Calculated properties

Task: estimate the PBEsol on r2SCAN geometries result for a Be substitutional on Hf in HfN (hafnium mononitride) (Fm3̄m) (rich limits set by the pure elements or spontaneous vacancies, ignoring other compounds) (remark: not checked against measurements).
Answer: solution energy (Hf-rich, Be from bulk Be) 2.34 eV and solution energy (N-rich, Be from bulk Be) 0.44 eV

Task: estimate the PBEsol on r2SCAN geometries result for Ag on Ni's site in NiSi2 (Fm-3m) (remark: not checked against measurements).
Answer: solution energy (against bulk Ag and bulk Ni) 3.51 eV